amorphous SiO2 with 4.1 OH per 100 Å² of surface, tricarbonyl(1,3-cyclohexadiene)ruthenium adsorbed, 1.45 nm² slab cell, gas phase at 10 Pa by transition-state theory on rev-vdW-DF2//r2SCAN+rVV10 (remark: not checked against measurements; one patch of a glass that a learned potential made; the slab has a lower form) -> log10 of the equilibrium fractional coverage by the intact molecule, ignoring reactions (250 °C) -8.1